Compound; Space group; System; Theory; Remark; Volume [Å³/atom]
BaCo₂F₆ (barium cobalt fluoride); P-31m; -; DFT (PBEsol); -; 15.3
strontium hafnate; Cmcm; -; DFT (r2SCAN); -; 13.5
Ta₃VWCr intermetallic; Imm2; -; hybrid DFT (HSE06); -; 15.8
TiSi₃C₄; R3m; pressure: 4 GPa; DFT (r2SCAN); -; 10.8
Mg₂Zn₄Se₃S₂Te; P1; -; DFT-LDA; -; 22.4
AcBr2I; Cmcm; +1% uniaxial strain along [010]; DFT (r2SCAN); -; 35.1
Ge5S2Se3; R-3m; -; DFT (r2SCAN); -; 21.1
Zr₄RuAlC₂ (zirconium ruthenium aluminum carbide); P-6m2; -; r2SCAN+SOC; -; 16.5
TaRhNiCu; I-4m2; -; MACE-MPA-0 (machine-learned potential); -; 13.7
Co₄Al₃Si (cobalt aluminum silicide); P4/mmm; -; DFT-LDA; doubtful; 10.8
Rh₅Ag intermetallic; P4/mmm; pressure: 4 GPa; DFT (PBEsol); -; 13.8
CaMgRh₂N₂ (calcium magnesium rhodium nitride); P4/mmm; -; DFT-LDA; -; 13.8
LaCu₂BiO₂Te₂; P4mm; -; DFT (PBEsol); -; 19.3
Ti₂HgCl₄ (titanium mercury chloride); C2/m; pressure: 2 GPa; SCAN+rVV10; -; 22.2
HfZr₂ intermetallic; P-6m2; -; vdW-DF3-opt1; -; 22.0
ThTeF₂; Pmmn; -; PET-OMat-S (machine-learned potential); -; 19.8